Calculations on the removal of one surface atom as CoCl2(g) on initially clean Co(0001) after adsorption of 19.0 Cl atoms per nm² (surface unit cell of 0.63 nm²) with rev-vdW-DF2//r2SCAN+rVV10 (remark: not checked against measurements; a lower structure may exist; a rebuilt layer, which a real surface needn't reach; an upper bound; may include the layer's own relaxation) yield an energy of removal at the most favourable site found, using surface ligands where any are needed of 1.83 eV.
Calculations on the removal of one surface atom as AuCl3(g) on initially bare Au(111), after adsorbing 20.6 Cl per nm² (0.87 nm² cell) with r2SCAN+rVV10 (remark: not checked against measurements; a lower structure may exist; a rebuilt layer, which a real surface needn't reach; an upper bound) yield an energy of removal at the most favourable site found, using surface ligands where any are needed of 1.93 eV.
With rev-vdW-DF2//r2SCAN+rVV10, we obtain for the removal of one surface atom as GeCl2(g) on mixed H/Cl-terminated Ge(111), made from the one-H-per-top-Ge-atom surface by replacing 4.8 H per nm² with Cl (surface unit cell of 1.25 nm²) (remark: not checked against measurements; an upper bound) an energy of removal at the most favourable site found, using surface ligands where any are needed of 2.89 eV.
With rev-vdW-DF2//r2SCAN+rVV10, we obtain for the removal of one surface atom as ZrCl4(g) on surface-hydroxylated m-ZrO2(001) having 7.5 bridging hydroxyls (OH) per nm² and then taking up 7.5 HCl/nm² (surface unit cell of 1.07 nm²) (remark: not checked against measurements; a rebuilt layer, which a real surface needn't reach; an upper bound) an energy of removal at the most favourable site found, using surface ligands where any are needed of 2.60 eV.
Calculations on the removal of one surface atom as AgO(g) on initially bare Ag(111), after adsorbing 10.4 O per nm² (0.86 nm² cell) with rev-vdW-DF2//r2SCAN+rVV10 (remark: not checked against measurements; a rebuilt layer, which a real surface needn't reach; an upper bound) yield an energy of removal at the most favourable site found, using surface ligands where any are needed of 3.98 eV.
With r2SCAN+rVV10, we obtain for the removal of one surface atom as H2O(g) on restructured a-SiO2 terminated by free OH after adsorption of 5.5 HF molecules per nm² (surface unit cell of 1.45 nm²) (remark: not checked against measurements; a rebuilt layer, which a real surface needn't reach; an upper bound; one patch of a glass that a learned potential made) an energy of removal at the most favourable site found, using surface ligands where any are needed of 0.54 eV.
With rev-vdW-DF2//r2SCAN+rVV10, we obtain for the removal of one surface atom as ZrF4(g) on F-covered ZrN(100) at a coverage of 7.2 F atoms/nm², starting from the clean surface (surface unit cell of 0.84 nm²) (remark: not checked against measurements; an upper bound) an energy of removal at the most favourable site found, using surface ligands where any are needed of 3.94 eV.
Calculations on the removal of one surface atom as SiCl4(g) on CoSi2(111) with an Si-Co-Si surface trilayer, originally bare, with an adsorbed Cl density of 16.4 atoms nm⁻² (surface unit cell of 1.10 nm²) with rev-vdW-DF2//r2SCAN+rVV10 (remark: not checked against measurements; a rebuilt layer, which a real surface needn't reach; an upper bound; r2SCAN+rVV10's magnetism here may be an artefact) yield an energy of removal at the most favourable site found, using surface ligands where any are needed of -1.27 eV.